α-cristobalite SiO2(101) with a single-silanol surface concentration of 4.9 × 10¹⁴ cm⁻², reaction O-AlMe(OH)* + H2O → O-Al(OH)2* + CH4 (co-reactant's ligand exchange; following O-H* + AlMe3 → O-AlMe2* + CH4 and then O-AlMe2* + H2O → O-AlMe(OH)* + CH4; the grafted Al is bonded to one O and one OH of the surface), A_cell = 1.63 nm² by HSE06-D3(BJ)//r2SCAN+rVV10 → computed thin-slab band gap including surface states before the reaction 6.41 eV, pre-reaction HOMO level of the slab relative to E_vac -7.71 eV, vacuum-referenced LUMO level of the slab prior to the reaction -1.29 eV, computed electronic gap of the thin slab model with its surface states in the TS structure 6.63 eV, computed band gap of the thin slab after the reaction step (surface states included, any gas-phase product removed) 7.18 eV, ε_HOMO of the product slab relative to the vacuum level after removal of any volatile product -8.49 eV